hybrid DFT (HSE06) predicts that a thin (001)-oriented layer of Fe₂Pt (approx. thickness 11 Å, Cu instead of the outermost Fe) (remark: doubtful) has an electronic DOS in a window of about ±0.2 eV centered on the Fermi energy of 0.271 states/eV per atom and a spin polarization ratio near the Fermi energy of -18.25 %.

hybrid DFT (HSE06) predicts that In incorporated on the Al sublattice (In_Al) in YSc₂Al in P4mm (on 1 of 8 sublattice sites) has an electronic DOS in a window of about ±0.4 eV centered on the Fermi energy of 0.935 states/eV per atom.

WC gives a neutral La-on-Sr antisite in Sr2Ca3LaTe6 in C2/m (36-atom cell, from the pure elements) (remark: doubtful: it includes the strain energy of another functional's geometry) an E_form of 0.78 eV.

hybrid DFT (HSE06) gives O incorporated on the F sublattice (O_F) in rhodium trifluoride (RhF₃) in Fd3̄m (O doping level: 4.17%) a cell length a of 10.28 Å, an average nearest-neighbor distance at the 2-coordinate dopant site of 1.865 Å and a ΔV/V (per-atom volumes) of -0.438 %.

DFT (LDA) gives TiP₂O₆F₂ in P3̄ a theoretical bandgap energy of 2.89 eV.

HSEsol predicts that GdTi₇C₈ in P4/mmm (two solute atoms far from each other) (remark: doubtful: it includes the strain energy of another functional's geometry) has an E_int of the pair (< 0 for attraction) of 0.034 eV.

DFT (r2SCAN) gives CsTlK₂S₂ in Pmn2₁ a volume per atom of 32.7 Å³/atom.

EAM (force field) gives a TiMo₂(110) slab in I4/mmm (film 11.0 angstroms in thickness) a surface energy γ of 1.87 J/m².